Computed values

crystal, symmetry, method, interlayer slip barrier per unit area [meV/Å²], sliding barrier ΔE_slide (larger value if there are two inequivalent gaps) [meV/Å²]
HgGa2S2, #166, r²SCAN+rVV10, 1.31, 1.31
PdPb3Bi2, #129, optB86b-vdW, 5.90, 5.90
GeS2, Pmc21, r²SCAN+rVV10, 0.61, 0.61
Ge3Te4, #166, r²SCAN+rVV10, 1.64, 1.64